DFT results

r²SCAN+rVV10 run on C₁₅H₁₃N₃O₂S (P1̄, No. 2) finished: average Bader volume of C = 10.5 Å³, average Bader volume of H = 6.5 Å³, average Bader volume of O = 19.0 Å³, average Bader volume of N = 14.2 Å³, average Bader volume of S = 6.2 Å³
r²SCAN run on Pt₃LiB (P6̄2m, No. 189) finished: calculated Eg^SOC = 0.00 eV
r²SCAN run on Rb3AmF8 (I4/mmm) finished: CBM effective mass = 44.00 m0
HSE run on VMn₂O₅ (C2/c, No. 15) finished: largest unsigned sphere-projected magnetic moment among manganese sites = 4.14 μ_B
r²SCAN+rVV10 run on GeSbTe (Pnna) finished: bulk modulus B = 25 GPa
r²SCAN run on Sr6NiPt (P-31c) finished: Fermi-level DOS including spin-orbit effects = 0.65 per eV per atom
r²SCAN run on RuLi₅O₆ (C2/m, No. 12) finished: average Bader volume of Li = 2.8 Å³, average Bader volume of Ru = 8.7 Å³, average Bader volume of O = 13.0 Å³
r²SCAN run on La3CoCu (P-1) finished: V/N = 27.2 Å³ per atom